Calculated properties

Crystal; Space group; System; Functional; Largest shift of a host atom [Å]
Mg14GaSn; #38; point defect H_{i}[0], 32-atom supercell; DFT-r2SCAN; 0.200